Calculated properties

Rb2Ga2Se3S in P1 by r²SCAN (remark: doubtful) → average electron effective mass 0.28 mₑ
triclinic MgAl2S2Se2 in P1 by TASK → average electron effective mass 0.44 mₑ
triclinic YCuMoWO8 in P1 by mBJ → average electron effective mass 2.30 mₑ
monoclinic Sr2ZnPBi in P21/m by r²SCAN → average electron effective mass 0.53 mₑ
tetragonal CuAgB2Se4 in I-4 by HSE → average electron effective mass 0.49 mₑ
Zr2SSe3 in Pmn21 by rev-vdW-DF2 → average electron effective mass 0.57 mₑ
Ba3LaRuZnO8 in Amm2 by GGA-PBEsol (remark: doubtful) → average electron effective mass 1.75 mₑ
tetragonal ordered Cd0.8Zn0.2Te in I-4 by r²SCAN → average electron effective mass 0.09 mₑ
tetragonal K2CdGeO4 in I-4 by vdW-DF2 → average electron effective mass 0.39 mₑ
CaBi2S4 in R-3m by HISS → average electron effective mass 0.32 mₑ
monoclinic Ca2Sn2TeSeO12 in C2 by GGA-PBEsol → average electron effective mass 0.45 mₑ
Hf2Pt3S7Se3 in Cm by HSE06+D3(BJ) (remark: doubtful) → average electron effective mass 0.83 mₑ
Mg2Zn2SnSiO8 in C2/m by GGA-PBEsol → average electron effective mass 0.30 mₑ
trigonal K2CuIrH6 in P-3m1 by vdW-DF3-opt1 → average electron effective mass 0.71 mₑ
γ-PdCl2 in P21/c, sheet, 4 layers by r²SCAN+rVV10 → average electron effective mass 0.66 mₑ
orthorhombic Ag2O3 (silver sesquioxide) in Fdd2 by GGA-PBEsol → average electron effective mass 0.90 mₑ